Computed values

WC run on Ba2ZnF6 in P-3m1 finished: cell volume per atom = 14.3 Å³/atom
GGA-PBEsol run on YSc4InN6 in Pmmm (remark: without LO-TO splitting) finished: highest optical phonon frequency at Γ = 632 cm⁻¹
r²SCAN+D3(BJ)-ATM run on LaHf2Zn in P4/mmm finished: formation enthalpy = 0.05 eV/atom
PET-OMat-S+D3(BJ) (machine-learned potential) run on zircon-type TiSiO4 finished: cell volume per atom = 9.8 Å³/atom